Cr₂UVO₈ in Cmmm / r2SCAN+U / size of the spin moment per chromium atom with spin-orbit interaction included 2.41 μ_B / size of the spin moment per uranium atom with spin-orbit interaction included 0.18 μ_B / size of the spin moment per vanadium atom with spin-orbit interaction included 0.92 μ_B / total spin moment (SOC included) 6.99 μB per formula unit